First-principles data

With r²SCAN, we obtain for a (313̄)-oriented surface of Ce₂Ta₄C₅ (cerium tantalum carbide) [C2/m] a surface formation energy of 1.56 J/m2.